{"formula": "Ga1 In7 Se4 Te4", "sg": "Pm", "case": "+2% [100] uniaxial strain", "xc": "rev-vdW-DF2", "volume [Å3/atom]": 32.6}
{"formula": "magnesium yttrium germanide MgY₂Ge₂", "sg": "P4/mbm", "case": "-1.5% equibiaxial strain in (100)", "xc": "GGA-PBEsol", "calculated band gap Eg [eV]": 0.00}
{"formula": "tungsten molybdenum oxide WMoO₆", "sg": "P4cc", "case": "(001) plane strained biaxially by +1%, remaining dimensions unchanged", "xc": "HSE06@PBE", "calculated band gap Eg [eV]": 2.30}
{"formula": "As1 B2 N1", "sg": "Cm", "xc": "MACE-MPA-0 (machine-learned potential)", "remark": "doubtful: it relaxed to a cell whose proportions differ from the given one's by over 8%", "volume [Å3/atom]": 11.0}